Computed values

V₂B₂C (R3̄m)
functional: r2SCAN
formation energy per atom: -0.64 eV/atom

LiH₂PO₂ (lithium phosphinate) (C2/m)
functional: r2SCAN+D4
ρ_calc: 1.62 g cm⁻³
formation energy ΔEcp relative to the most competing phases: 50 meV atom⁻¹

titanium niobium carbide TiNbC₂ (R3̄m)
functional: linear response in PBEsol
total EPC strength: 0.51

sodium magnesium cobalt hydride NaMgCoH₆ (P3m1)
functional: r2SCAN
formation energy per atom: -0.21 eV/atom

CoIrP (F-43m)
functional: r2SCAN
electron-phonon resistivity at 300 K: 4.7 μΩ·cm

Hf₆CoIn₂ intermetallic (P6̄2m)
functional: linear response in PBEsol
total EPC strength: 0.88

sodium barium phosphide NaBaP (P6̄2m)
functional: r2SCAN, of the electrons alone, at long wavelengths
double refraction: 0.022
optical refractive index: 2.700

lithium zirconium sulfide LiZrS₂ (R3̄m)
functional: r2SCAN+rVV10, for the best-conducting or the mean polarisation
photon energy at which the interband ε2 reaches 1 for the best-conducting or the mean polarization: 2.56 eV
lowest plasmon energy ħω_p (highest-conductivity or averaged polarization): 1.86 eV

barium strontium bismuth phosphide Ba₂SrBiP (P6̄m2)
functional: r2SCANh
formation energy per atom: -1.06 eV/atom

beryllium thorium selenide Be₂ThSe₄ (Cccm)
functional: r2SCAN
ρ_calc: 6.17 g cm⁻³
formation energy ΔEcp relative to the most competing phases: 101 meV atom⁻¹
cohesive energy: 4.68 eV/atom

ordered TaPtGa₀.₅Al₀.₅ (Pmmn)
functional: HSE06
calculated electronic band gap: 0.00 eV

RbSnIBr₂ (P4/mbm)
functional: r2SCAN+rVV10
ρ_calc: 4.22 g cm⁻³
formation energy ΔEcp relative to the most competing phases: 34 meV atom⁻¹
cohesive energy: 2.94 eV/atom